{"formula": "CdHg3SeTe3", "sg": "R3m", "xc": "Stillinger-Weber (force field)", "Voigt–Reuss–Hill shear modulus [GPa]": 16.81, "E_Hill [GPa]": 44.79, "elastic stiffness constant C11 [GPa]": 69.06, "elastic stiffness constant C12 [GPa]": 33.94, "elastic stiffness constant C13 [GPa]": 30.96, "elastic stiffness constant C33 [GPa]": 71.27}
{"formula": "CoAl5", "sg": "P4/mmm", "xc": "EAM (force field)", "Voigt–Reuss–Hill shear modulus [GPa]": 33.73, "E_Hill [GPa]": 88.99, "elastic stiffness constant C11 [GPa]": 142.5, "elastic stiffness constant C12 [GPa]": 55.45, "elastic stiffness constant C13 [GPa]": 64.97, "elastic stiffness constant C33 [GPa]": 94.07}
{"formula": "BeOsSi", "sg": "I4mm", "xc": "MACE-MPA-0 (machine-learned potential)", "Voigt–Reuss–Hill shear modulus [GPa]": 156.9, "E_Hill [GPa]": 395.6, "elastic stiffness constant C11 [GPa]": 450.2, "elastic stiffness constant C12 [GPa]": 169.8, "elastic stiffness constant C13 [GPa]": 165.7, "elastic stiffness constant C33 [GPa]": 593.5}
{"formula": "SrPbHf2O6", "sg": "Imm2", "xc": "MACE-MPA-0 (machine-learned potential)", "Voigt–Reuss–Hill shear modulus [GPa]": 81.67, "E_Hill [GPa]": 209.5, "Hill-averaged Poisson ratio": 0.283, "longitudinal sound velocity vl (polycrystalline) [km s⁻¹]": 5.534, "vt (polycrystal) [km s⁻¹]": 3.046, "θD^el [K]": 418.3}
{"formula": "Ca2Zn3CdSe4Te2", "sg": "P1", "xc": "MACE-MPA-0+D3(BJ) (machine-learned potential)", "Voigt–Reuss–Hill shear modulus [GPa]": 16.27, "E_Hill [GPa]": 43.25, "Hill-averaged Poisson ratio": 0.330, "longitudinal sound velocity vl (polycrystalline) [km s⁻¹]": 3.554, "vt (polycrystal) [km s⁻¹]": 1.792, "θD^el [K]": 201.3}
{"formula": "W5Pt", "sg": "Cmmm", "xc": "MACE-MPA-0 (machine-learned potential)", "Voigt–Reuss–Hill shear modulus [GPa]": 71.04, "E_Hill [GPa]": 196.0, "Hill-averaged Poisson ratio": 0.380, "longitudinal sound velocity vl (polycrystalline) [km s⁻¹]": 4.337, "vt (polycrystal) [km s⁻¹]": 1.910, "θD^el [K]": 255.6}
{"formula": "ScCuSe2", "sg": "C2/m", "xc": "PET-OMAD-S (machine-learned potential)", "Voigt–Reuss–Hill shear modulus [GPa]": 30.94, "E_Hill [GPa]": 79.24, "Hill-averaged Poisson ratio": 0.281, "longitudinal sound velocity vl (polycrystalline) [km s⁻¹]": 4.279, "vt (polycrystal) [km s⁻¹]": 2.362, "θD^el [K]": 288.9}
{"formula": "LuSbO3", "sg": "R3m", "xc": "MACE-MPA-0 (machine-learned potential)", "Voigt–Reuss–Hill shear modulus [GPa]": 33.78, "E_Hill [GPa]": 89.43, "highest Gamma-point phonon wavenumber of the calculated cell [1/cm]": 691.8, "Hill-averaged Poisson ratio": 0.324, "longitudinal sound velocity vl (polycrystalline) [km s⁻¹]": 4.406, "vt (polycrystal) [km s⁻¹]": 2.249}